Computed values

1. nitrogen interstitial in the subsurface region of RuAl(100) (Al-terminated), N coverage 9.8 atoms/nm² (7 per cell), most weakly bound atom at its most stable site 2.15–4.3 Å below the surface, the rest staying adsorbed: BEEF-vdW on rescaled rev-vdW-DF2 geometries (remark: the same calculation in rev-vdW-DF2 missed its lab check on pure metals) energy relative to N on the surface 1.51 eV
2. subsurface interstitial N under the Mo(110) surface, the most weakly bound atom of an adsorbed layer of 5.3 N atoms/nm² (3 per cell), with the others left on the surface, most stable site 2.15 to 4.3 Å deep: rev-vdW-DF2 (remark: this method missed its lab check on pure metals) energy relative to N on the surface 1.53 eV
3. subsurface interstitial N under the Al-terminated θ-CuAl2(001) surface, the most weakly bound atom of an adsorbed layer of 9.6 N atoms/nm² (7 per cell), with the others left on the surface, most stable site 2.15 to 4.3 Å deep: rev-vdW-DF2 (remark: this method missed its lab check on pure metals; the layer reconstructs the surface, and other reconstructions may be lower; a whole plane shifted sideways, so it may depend on the slab's size; metastable, as a structure with another adatom moved lies lower; reference state: metastable, as a structure with another adatom moved lies lower) energy relative to N on the surface -0.35 eV
4. subsurface N interstitial at the Si-terminated (112) surface of tetragonal MoSi2, N coverage 4.8 atoms/nm² (4 per cell), most weakly bound atom at its most stable site 2.15–4.3 Å below the surface, the rest staying adsorbed: r2SCAN+rVV10 on rescaled rev-vdW-DF2 geometries (remark: the same calculation in rev-vdW-DF2 missed its lab check on pure metals) energy relative to N on the surface 3.10 eV